Simulation summary

Task: estimate the DFT-PBEsol result for La2SeS3 in Pc.
Answer: mixing enthalpy with respect to P21/c LaSe2 and P21/c LaS2 -5.706 meV/atom